Computed values

Calculations on (cyclopentadienyl)tris(dimethylamido)hafnium adsorbed on a full inhibitor layer of 3-hexyne (bound by hexyne + H* → C6H11*; 2.5 per nm²), less one molecule per cell, on a-HfO2 (6.7 OH/nm²) (A = 1.19 nm² per cell) with transition-state theory on HSE06-D3(BJ)//r2SCAN+rVV10 (remark: not checked against measurements; one patch of a glass that a learned potential made; with estimated vibrations) yield an Arrhenius E_a for molecular desorption at 250 °C of 1.12 eV, a log10 of the rate constant for non-dissociative desorption in s⁻¹ at 150 °C of 5.8, a log10 of the rate constant for non-dissociative desorption in s⁻¹ at 250 °C of 8.3 and a log10 of the rate constant for non-dissociative desorption in s⁻¹ at 350 °C of 10.0. With r2SCAN, we obtain for Sc-doped wurtzite AlN with Sc on 25% of cation sites ((0001) film, biaxial strain ε = -1%, one Al36Sc12N48 quasirandom cell, no domain walls) (remark: not checked against measurements) a C11 of 343 GPa, a C12 of 155 GPa, a C13 of 129 GPa, a C33 of 276 GPa and a C44 of 100 GPa. Calculations on a surface O atom (bonded to H and Ga, and to Hf of the adsorbate; 1.0 Å below the adsorbate-free surface's top heavy atom) beside the adsorbed product of the step O-H* + Hf(NMe2)4 → O-Hf(NMe2)3* + HNMe2 on a-InGaZnO4 (6.9 OH/nm²) (adsorbate coverage of 0.86 per nm²) with r2SCAN on r2SCAN+rVV10 geometries (remark: one small patch, and a learned potential made the glass; the surface is metastable, as it has a lower form; the product may have lower forms) yield a Bader charge on O in the ground state of -1.37 e and a Bader charge of O with the core hole (hole charge included) of -0.85 e. Calculations on Ti substituting for Ir at the Σ3 (111)[1-10] symmetric tilt grain boundary in CsCl-type IrAl (one solute atom per 0.62 nm²) with r2SCAN (remark: not checked against measurements; the fracture surfaces are metastable) yield a Rice-Wang change in work of separation per solute atom, solute at its most stable site on either fracture surface (negative if embrittling) of -1.32 eV, an areal change in separation energy caused by the solute, for the most favorable site on either fracture surface of -0.34 J/m2 and an energy to transfer the solute from a substitutional site in bulk IrAl to its most stable site on either fracture surface of -2.26 eV. Calculations on the reaction Mo(CH2CHCH2)Cp(CO)2* → Mo(CH2CHCH)Cp(CO)2* + H* on Mo(110) precovered with 2.9 CH2CHCH2 per nm² (in-plane cell area 1.75 nm²) with RPBE//rev-vdW-DF2 (remark: the layer rearranges into a higher form than its reference, and a lower one may exist; an adsorbed state may be short-lived; the search may have missed a lower arrangement of the layer; only an estimate, as no saddle converged; the reactant is unbound in this method, so this means little) yield a forward barrier E_a,fwd, referenced to the adsorbed reactant of 0.33 eV. With HSE06 on r2SCAN geometries, we obtain for a Zn atom (bonded to 4 O at 1.91 to 2.10 Å) in amorphous InGaZnO_x (In/Ga/Zn molar ratio 5/1/6) (melt-quench model no. 4, without defects) (remark: such values missed their lab check; a learned potential made the glass) a C_Q(⁶⁷Zn) of -23.0 MHz. Calculations on B(i) in c-Si (most stable configuration of each charge state) with r2SCAN yield a ΔV_rel (q = +1, E_F = E_V) of -3.6 Å3, a relaxation volume of the defect with charge +1, electron chemical potential at the CBM of -6.4 Å3, a change in formation energy per unit tensile biaxial strain in the (001) plane for charge state +1 with the Fermi level at the valence band maximum of 27 meV/%, a strain sensitivity of the defect formation energy under [110] uniaxial tensile stress, signed minimum over orientations (q = +1, Fermi level at VBM) of 4 meV/% and a formation energy change per unit tensile strain under [110] uniaxial stress, highest value over orientations, q = +1, E_F at the valence band maximum of 22 meV/%. With ωB97M-V//ωB97X-D3(BJ), we obtain for the gas-phase ion-pair formation e⁻ + SiF3(NEt2) → SiF3⁻ + NEt2⁺ (rearranged) + e⁻ (remark: not checked against measurements) a thermodynamic threshold (T = 0 K) of 7.11 eV. With PBE0-D3(BJ)/SMD//B3LYP-D4 with no outer waters, we obtain for the ligand exchange [Bi(H2O)8]³⁺ + Cl⁻ → [BiCl(H2O)7]²⁺ + H2O in water (remark: the same calculation in ωB97M-V/SMD missed its lab check; the method's mean absolute error on like measurements is 8.8 log units) a common logarithm of the equilibrium binding constant at 25 °C of 13.0. Calculations on an O vacancy near the interface of HfO2/SiO2 on Si(001) (4.5 Å into the amorphous HfO2 from interface 2, the first interface of SiO2 with HfO2, total charge 0, reaction: the O vacancy + H2 → 2 H on its cations) with RPBE (remark: one path at one site in one model; not checked against measurements) yield an initial-state energy relative to the isolated neutral site and gas-phase H2 of 0.55 eV, a transition-state energy relative to the isolated neutral site and gas-phase H2 of 0.86 eV and a final-state energy, E_FS, with the bare neutral site and H2 in the gas phase as the energy zero of -0.83 eV. With a collision-limit estimate on PBE0-D3(BJ), we obtain for the gas-phase reaction Ti(OH)(OMe)3 → Ti(OH)(OMe)2 + OMe (remark: not checked against measurements) a log₁₀ of the upper-bound high-pressure-limit rate coefficient in s⁻¹ at 200 °C of -21.8, a log₁₀ of the upper-bound high-pressure-limit rate coefficient in s⁻¹ at 300 °C of -14.5 and a log₁₀ of the upper-bound high-pressure-limit rate coefficient in s⁻¹ at 400 °C of -9.5. Calculations on gaseous CoMe(CO)4 with PBE0-D3(BJ) yield a shortest Co–C bond distance between the central atom and a ligand of 1.779 Å, a longest Co–C distance from central atom to ligand of 2.048 Å, a q_IAO of the central Co of 0.68 e and a net Bader charge on the Co center of 0.62 e.